DFT results

1. Al2SrTe4 (I422), -2.25% biaxial strain in the (001) plane: rVV10 energy relative to the unstrained structure 5.953 meV atom⁻¹, average in-plane stress (σxx + σyy)/2 (tensile > 0) -1.301 GPa